Computed values

GGA-PBEsol predicts that CsHO (space group No. 36) (lattice fixed to that of FrHO) (remark: doubtful: two programs disagree under PBEsol) has a static dielectric constant of 14.4.

BEEF-vdW predicts that CsAgSe (space group No. 194) has a formation energy of -0.73 eV per atom.